{"compound": "orthorhombic K2PuCl5 (potassium plutonium chloride)", "space_group": "Pnma, orthorhombic", "method": "r²SCAN+rVV10", "site moments (Pu) [μB]": 4.72}
{"compound": "orthorhombic intermetallic Ti2Zn2Al", "space_group": "Cmmm, orthorhombic", "method": "DFT-r2SCAN", "log moment slope with log volume": 0.92, "hydrostatic bulk modulus [GPa]": 115}
{"compound": "monoclinic Na2UTiN4 (sodium uranium titanium nitride)", "space_group": "P2/m, monoclinic", "method": "DFT-r2SCAN", "energy above hull [meV/atom]": 11, "cohesive energy [eV/atom]": 5.13, "density [g/cm³]": 6.24, "formation energy with spin-orbit coupling [eV/atom]": -1.232}
{"compound": "orthorhombic SrCuN (strontium copper nitride)", "space_group": "Pnma, orthorhombic", "method": "DFT-r2SCAN", "formation energy [eV per atom]": -0.55}